Simulation summary

non-crystalline Ga₂O₃, reaction Ga-O + H2 → Ga-H + H-O of one molecule with one Ga-O bond, at one 1.79 Å bond picked for a low transition state, with the attacked Ga bonded to 4 O, and the leaving O to 2 Ga at an angle of 103° to the bond, in the product / r2SCAN+rVV10 (remark: a learned potential made the glass; other bonds change too; reducing the cations instead may be far more favourable) / partial charge of the attacked gallium from Bader analysis 1.70 e / leaving O Bader charge -1.29 e / Bader charge of the molecule's attacking hydrogen -0.34 e / Bader charge on the transferred H atom 0.64 e
non-crystalline InGaZnO₄, reaction Ga-O + HBr → Ga-Br + H-O of one molecule with one Ga-O bond, at one 1.91 Å bond picked for a low product, with the attacked Ga bonded to 5 O, and the leaving O to 3 Ga at angles of 125° and 131° to the bond, in the product / r2SCAN+rVV10 (remark: a learned potential made the glass; other bonds change too; the molecule falls apart with no barrier) / partial charge of the attacked gallium from Bader analysis 1.87 e / leaving O Bader charge -1.30 e / Bader charge of the molecule-derived Br -0.62 e / Bader charge on the transferred H atom 0.62 e